TaON (C2/m) by DFT-PBE => density 8.51 g/cm³, energy above competing phases 9 meV/atom, cohesive energy 7.41 eV/atom
Ba5Cd2Sb4O2 (#12) by DFT-r2SCAN => density 6.06 g/cm³, energy above competing phases -17 meV/atom, cohesive energy 3.70 eV/atom
Na2H(BH4) (#26) by DFT-HSE06 => theoretical least direct gap 5.40 eV
Cd2ReO4 (#44) by DFT-r2SCAN => density 8.55 g/cm³, energy above competing phases 81 meV/atom, cohesive energy 4.35 eV/atom
LiVCl3 (P6322) by r2SCAN+U+rVV10 => net moment 0.00 μB per atom
Cs2LiAlF6 (#164) by DFT-HSE06 => volume 17.1 Å³ per atom
CeEuAl2O6 (Fm-3m) by DFT-PBE => density 6.87 g/cm³, energy above competing phases 33 meV/atom, cohesive energy 6.29 eV/atom, states at Fermi level 1.16 per eV per atom
Li2MnTeO6 (P-31c) by r2SCAN+U, Reuss's bound at 300 K => Reuss bulk modulus at 300 K by r2SCAN+U 70 GPa